Simulation summary

Task: estimate the rVV10 result for ZnN6 [P2_1/c] (ε_[010] = -0.75%, uniaxial).
Answer: E_strained − E_unstrained 0.070 meV atom⁻¹ and axial stress under uniaxial loading (tensile positive) -0.226 GPa

Task: estimate the rVV10 result for HfSnPtSe6 [R3] (+2.4% (0001) biaxial strain, out-of-plane dimension fixed).
Answer: E_strained − E_unstrained 10.66 meV atom⁻¹ and mean in-plane stress (negative in compression) 2.664 GPa

Task: estimate the r2SCAN+rVV10 result for SrBeSbH [P3m1] (ε_[0001] = -3%, uniaxial).
Answer: E_strained − E_unstrained 4.387 meV atom⁻¹ and axial stress under uniaxial loading (tensile positive) -2.405 GPa

Task: estimate the SevenNet-0 (machine-learned potential) result for CsTlO2 [R-3m] (-2.25% (0001) biaxial strain, out-of-plane dimension fixed).
Answer: E_strained − E_unstrained 9.595 meV atom⁻¹ and mean in-plane stress (negative in compression) -3.784 GPa

Q: What does PET-MAD-S 1.6 (machine-learned potential) give for PbSi3Ge4 [R3m] (-2.25% biaxial strain in the (0001) plane)?
A: The E_strained − E_unstrained is 10.44 meV atom⁻¹ and the mean in-plane stress (negative in compression) is -3.181 GPa.

Q: What does PET-OMat-S (machine-learned potential) give for wurtzite magnesium telluride (+1.5% shear, axes [11-20] and [0001])?
A: The E_strained − E_unstrained is 0.255 meV atom⁻¹ and the shear stress is 0.157 GPa.

Task: estimate the EAM (force field) result for fcc palladium (ε_[111] = -1.6%, uniaxial).
Answer: E_strained − E_unstrained 2.087 meV atom⁻¹ and axial stress under uniaxial loading (tensile positive) -2.823 GPa

Q: What does r2SCAN+SOC give for face-centered tetragonal indium metal (biaxial ε_∥ = +3%, (100) plane) (remark: doubtful)?
A: The E_strained − E_unstrained is 10.03 meV atom⁻¹.

Q: What does SevenNet-l3i5 (machine-learned potential) give for CsRb2InBr3Cl [Pm] (biaxial ε_∥ = -0.8%, (001) plane)?
A: The E_strained − E_unstrained is 0.147 meV atom⁻¹ and the mean in-plane stress (negative in compression) is -0.076 GPa.

Task: estimate the MACE-MPA-0 (machine-learned potential) result for Ti6Nb4CoPd [I4/mmm] (biaxial ε_∥ = +1%, (110) plane).
Answer: E_strained − E_unstrained 0.661 meV atom⁻¹ and mean in-plane stress (negative in compression) 0.640 GPa

Q: What does PET-OMat-S+D3(BJ) (machine-learned potential) give for Sb2Se2Te [R-3m] (ε_[11-20] = -2%, uniaxial)?
A: The E_strained − E_unstrained is 1.608 meV atom⁻¹ and the axial stress under uniaxial loading (tensile positive) is -0.884 GPa.

Task: estimate the DFT-PBEsol result for Cs4Sn3PbSb4 [P3m1] (biaxial ε_∥ = -0.8%, (10-10) plane).
Answer: E_strained − E_unstrained 0.538 meV atom⁻¹ and mean in-plane stress (negative in compression) -0.269 GPa

Task: estimate the Stillinger-Weber (force field) result for Cd5ZnSSe5 [R3] (-0.5% biaxial strain in the (0001) plane).
Answer: E_strained − E_unstrained 0.491 meV atom⁻¹ and mean in-plane stress (negative in compression) -0.599 GPa

Task: estimate the MACE-MPA-0 (machine-learned potential) result for Mg2CdZnSe4 [P-4m2] (biaxial ε_∥ = -1%, (110) plane).
Answer: E_strained − E_unstrained 0.838 meV atom⁻¹ and mean in-plane stress (negative in compression) -0.501 GPa

Q: What does DFT-r2SCAN give for BeCN2 [I-4m2] (ε_[001] = +2%, uniaxial)?
A: The E_strained − E_unstrained is 4.275 meV atom⁻¹ and the axial stress under uniaxial loading (tensile positive) is 8.460 GPa.

Q: What does DFT-PBEsol give for HfSnO4 [C2/c] (+1.5% biaxial strain in the (100) plane, other dimensions held)?
A: The E_strained − E_unstrained is 7.311 meV atom⁻¹ and the mean in-plane stress (negative in compression) is 6.659 GPa.

Q: What does GFN1-xTB (tight binding) give for zinc blende beryllium selenide (+2.4% (111) biaxial strain, out-of-plane dimension fixed)?
A: The E_strained − E_unstrained is 13.50 meV atom⁻¹ and the mean in-plane stress (negative in compression) is 5.016 GPa.

Task: estimate the DFT-PBEsol result for ordered In0.25Ga0.75N [P-4m2] (ε_[100] = +2.25%, uniaxial).
Answer: E_strained − E_unstrained 4.161 meV atom⁻¹ and axial stress under uniaxial loading (tensile positive) 5.066 GPa

Q: What does SevenNet-l3i5+D3(BJ) (machine-learned potential) give for Zn6S3Se2Te [P3m1] (+1.5% biaxial strain in the (0001) plane)?
A: The E_strained − E_unstrained is 3.357 meV atom⁻¹ and the mean in-plane stress (negative in compression) is 1.597 GPa.

Q: What does DFT-PBEsol give for Ga2AlBP4 [R3m] (biaxial ε_∥ = -1.5%, (11-20) plane)?
A: The E_strained − E_unstrained is 5.415 meV atom⁻¹ and the mean in-plane stress (negative in compression) is -3.251 GPa.

Q: What does DFT-PBEsol give for Cu2HgSiSe4 [I-42m] (biaxial ε_∥ = -4.5%, (001) plane)?
A: The E_strained − E_unstrained is 21.53 meV atom⁻¹ and the mean in-plane stress (negative in compression) is -3.615 GPa.

Task: estimate the PET-OMat-S (machine-learned potential) result for Ga2AlSb3 [I-4m2] (ε_[100] = +1.2%, uniaxial).
Answer: E_strained − E_unstrained 1.000 meV atom⁻¹ and axial stress under uniaxial loading (tensile positive) 0.881 GPa

Task: estimate the DFT-r2SCAN result for epsilon-bismuth sesquioxide (biaxial ε_∥ = +3%, (100) plane).
Answer: E_strained − E_unstrained 8.597 meV atom⁻¹ and mean in-plane stress (negative in compression) 2.400 GPa

Q: What does DFT-PBEsol give for Be3Zn3S5Se [P3m1] (biaxial ε_∥ = +1%, (0001) plane)?
A: The E_strained − E_unstrained is 1.781 meV atom⁻¹ and the mean in-plane stress (negative in compression) is 1.641 GPa.